Simulation summary

Compound & Symmetry & Theory & Density [g/cm³] & Energy above competing phases [meV/atom] & Cohesive energy [eV/atom] & States at Fermi level [per eV per atom] \\
\hline
Gd3Pt5Se & I4/mmm & DFT (r2SCAN) & 13.98 & 10 & 6.07 & 0.52 \\